* HfNi9Sn2 (P4/mmm): r²SCAN elastic stiffness constant C11 275 GPa, elastic stiffness constant C12 148 GPa, elastic stiffness constant C13 149 GPa, elastic stiffness constant C33 271 GPa, elastic stiffness constant C44 116 GPa, elastic stiffness constant C66 112 GPa
* K2PbCuCl6 (P21/c): r²SCAN+U+rVV10 volume 26.3 Å³/atom
* C14H11NO4S (P-1): r²SCAN+SOC spin splitting of the valence band 0.00 meV, spin-splitting parameter α of the valence band 0.00 eV Å, spin-splitting energy ΔE (CB) 0.00 meV, k-linear conduction-band spin-splitting coefficient 0.00 eV Å
* ScZr3N (P21/c): r²SCAN plasma frequency ωp 1.74 eV, Fermi velocity vF (rms) 1.63 ×10⁵ m/s, ρ0λ product 28.6 ×10⁻¹⁶ Ω m², min. plasma freq. 1.48 eV, ωp,max 2.08 eV, ρ0λ along the best axis 21.3 ×10⁻¹⁶ Ω m²
* La3AsO3 (R-3): HSE06 computed band gap 1.22 eV
* SrSnTa2O7 (I-4m2): r²SCAN volume 14.9 Å³/atom
* Cs2TlAl3F12 (R-3m): r²SCAN shifted to the HSE06 gap photon energy hν at the 1 per micron onset of direct absorption 6.99 eV, computed absorption onset relative to the band gap 0.04 eV, photon energy hν at the 10 per micron onset of direct absorption 7.00 eV, absorption coefficient at 589 nm from direct transitions 0.00 per μm, ideal solar cell efficiency η (thickness L = 0.5 μm, direct absorption) 0.0 %
* Rb2MgU2S6 (C2/m): r²SCAN+rVV10 density of states at the Fermi energy including spin-orbit interaction 0.22 per eV per atom
* La2RhPt4Ga3 (P-4m2): r²SCAN formation enthalpy -0.96 eV/atom
* Ni2AuZn4 (I4/mmm): r²SCAN worst-axis resistivity scaling figure of merit ρ0 × λ 18.4 ×10⁻¹⁶ Ω m²
* BaSi(PO4)2 (C2/m): r²SCAN effective mass of conduction electrons along a direction inclined 39° to the reciprocal lattice vector a* 0.52 m₀, b-axis electron effective mass 0.52 m₀, electron mass 39° off the c-axis 0.60 m₀
* Sc4P3 (I-43d): r²SCAN spectral position of the reflectivity minimum 500 nm, R at the reflectance dip 32 %
* Bi2Nb3S6 (P63/mcm): r²SCAN magnitude of the Nb quadrupole coupling constant 40.2 MHz, highest Nb NQR frequency 6.66 MHz
* MgFeSiO4 olivine: r²SCAN+U shifted to the HSE06 gap photon energy hν at the 1 per micron onset of direct absorption 4.90 eV, computed absorption onset relative to the band gap 0.97 eV, photon energy hν at the 10 per micron onset of direct absorption 6.32 eV, absorption coefficient at 589 nm from direct transitions 0.00 per μm, ideal solar cell efficiency η (thickness L = 0.5 μm, direct absorption) 0.0 %
* GdBi3Cr4O12 (Pm): r²SCAN+U Cr–O nearest-neighbor distance 1.98 angstrom, Bi–O nearest-neighbor distance 2.28 angstrom, Gd–O nearest-neighbor distance 2.30 angstrom
* CoRuRh6 (P4/mmm): r²SCAN (remark: metallic, and in good metals electrons carry most of the heat) B/G 1.69, longitudinal sound velocity 6.37 km s⁻¹, transverse acoustic velocity 3.66 km s⁻¹, average sound velocity 4.07 km s⁻¹, θD 509 K, minimum lattice thermal conductivity 1.3 W m-1 K-1
* Ag2TiGeO5 (Cmc21): r²SCAN ∂Eg/∂p 20.2 meV/GPa, computed volume deformation potential of the band gap aV -1.54 eV, computed rate of change of the minimum vertical gap with the natural logarithm of volume -1.54 eV, hydrostatic bulk modulus 76.2 GPa
* NaLaUS4 (Imma): HSE06 computed min. direct gap 2.36 eV
* MnV5I12 (C2/m): r²SCAN+U+rVV10 magnetic moment on the manganese atom 4.64 μB
* MgTi5Co4 (P4/mmm): r²SCAN plasma frequency ωp 2.55 eV, Fermi velocity vF (rms) 2.54 ×10⁵ m/s, ρ0λ product 22.6 ×10⁻¹⁶ Ω m², min. plasma freq. 0.44 eV, ωp,max 3.11 eV, ρ0λ along the best axis 15.3 ×10⁻¹⁶ Ω m²
* Rh2InGa (P4/mmm): r²SCAN ε2^inter(0.5 eV) 23, ε2^inter(0.75 eV) 17, ε2^inter(1 eV) 20, ε2^inter(1.25 eV) 18, ε2^inter(1.5 eV) 17, ε2^inter(2 eV) 14
* Ba2Ag3Zn4Al (P-4m2): r²SCAN bulk modulus K 50 GPa
* Bi4Ge3O12 (bismuth germanate) (I-43d): r²SCAN bulk modulus K 57 GPa
* AcZnGeH (P3m1): r²SCAN in-plane (ab) hole effective mass 0.14 m₀, m*h,∥c 0.63 m₀